Simulation summary

compound & symmetry & method & remark & result \\
\hline
Ba4ZnBi5 & C2/m & PET-MAD-S 1.6 (machine-learned potential) & doubtful: the cell's symmetry or starting geometry may have kept it from a lower structure & ω_max(Γ) of the simulation cell 179.7 1/cm \\
ScBi3Se4Te2 & Cm & r2SCAN+D3(BJ) & - & ω_max(Γ) of the simulation cell 231.9 1/cm \\
TiNbZr4Zn6 & I4/mmm & SevenNet-l3i5 (machine-learned potential) & doubtful: it relaxed to a cell whose proportions differ from the given one's by over 8% & ω_max(Γ) of the simulation cell 217.1 1/cm; ΔH_mix relative to TiZr2Zn3 (P4/mmm) and NbZr2Zn3 (P4/mmm) 3.334 meV/atom \\
LiGaSeS & I2_12_12_1 & LDA & - & ω_max(Γ) of the simulation cell 402.2 1/cm; ΔH_mix relative to LiGaS2 (I-42d) and LiGaSe2 (I-42d) 3.006 meV/atom \\
Na2AcYTe2S2 & P2/m & r2SCAN+D3(BJ) & - & ω_max(Γ) of the simulation cell 234.9 1/cm \\
LaY3TeSe3At4 & Cm & PET-MAD-S 1.6+D3(BJ) (machine-learned potential) & doubtful: the cells may differ in a second way, such as a distortion that only some of them made, so their differences needn't come from the stated change & ω_max(Γ) of the simulation cell 215.7 1/cm \\
Sc2Al2AsS3 & Imm2 & PET-OMAD-S (machine-learned potential) & - & ω_max(Γ) of the simulation cell 312.2 1/cm; ΔH_mix relative to Sc4AsS3 (I4/mmm) and Al4AsS3 (I4/mmm) 111.4 meV/atom \\
In2GaAlP2As2 & Cm & MACE-MPA-0 (machine-learned potential) & - & ω_max(Γ) of the simulation cell 407.7 1/cm; ΔH_mix relative to In3AlP2As2 (Cm) and Ga3AlP2As2 (Cm) 24.09 meV/atom \\
PdPt3S8 & P-3m1 & r2SCAN+D3(BJ) & - & ω_max(Γ) of the simulation cell 355.9 1/cm; ΔH_mix relative to PdS2 (P-3m1) and PtS2 (P-3m1) 1.076 meV/atom \\
Ba2Ti3O8 & C2/m & HSE06 & - & ω_max(Γ) of the simulation cell 706.3 1/cm \\
Na2ScMnSe4 & P2/m & PET-OMat-S (machine-learned potential) & - & ω_max(Γ) of the simulation cell 254.7 1/cm \\
Al3GaN4 & Pm-3m & r²SCAN & - & ω_max(Γ) of the simulation cell 710.3 1/cm; ΔH_mix relative to AlN (Fm-3m) and GaN (Fm-3m) 32.98 meV/atom \\
IrPS & P2_13 & PBEsol & - & ω_max(Γ) of the simulation cell 468.8 1/cm \\
CaBiF5 & C2/c & r²SCAN & - & ω_max(Γ) of the simulation cell 434.6 1/cm \\
AgGa2AsTe2 & I-4m2 & WC & - & ω_max(Γ) of the simulation cell 245.9 1/cm \\
SrCu3S2O2 & Amm2 & MACE-MPA-0 (machine-learned potential) & - & ω_max(Γ) of the simulation cell 380.8 1/cm \\
CsO4I & I4_1/amd & SevenNet-0+D3(BJ) (machine-learned potential) & - & ω_max(Γ) of the simulation cell 798.6 1/cm \\
Mg3BeO4 & P6_3mc & PBEsol & - & ω_max(Γ) of the simulation cell 748.5 1/cm; ΔH_mix relative to BeO (P63mc) and MgO (P63mc) 57.69 meV/atom; direction-averaged hole mass mh (harmonic mean) 1.066 m_e \\
wurtzite MgS & P6_3mc & PET-MAD-S 1.6 (machine-learned potential) & - & ω_max(Γ) of the simulation cell 347.5 1/cm \\
SrCa3O4 & Pm-3m & PBEsol & - & ω_max(Γ) of the simulation cell 394.5 1/cm; ΔH_mix relative to SrO (Fm-3m) and CaO (Fm-3m) 41.20 meV/atom \\
Lu4S4TeSe & C2/m & WC & - & ω_max(Γ) of the simulation cell 336.9 1/cm \\
TiVO3 & R3c & PET-OMat-S (machine-learned potential) & not the ground state & ω_max(Γ) of the simulation cell 680.3 1/cm; ΔH_mix relative to V2O3 (R-3c) and Ti2O3 (R-3c) -81.75 meV/atom \\
BaSrCu4O4 & I-4m2 & r²SCAN & - & ω_max(Γ) of the simulation cell 601.4 1/cm; ΔH_mix relative to BaCu2O2 (I41/amd) and SrCu2O2 (I41/amd) 8.587 meV/atom \\
FeCu2Pt & P4/mmm & MACE-MPA-0 (machine-learned potential) & - & ω_max(Γ) of the simulation cell 240.8 1/cm \\